First-principles data

## Cs2SN2 (#166)
BEEF-vdW results
frequency of the lowest Γ-point optical mode (negative values denote imaginary frequencies): 59.86 cm⁻¹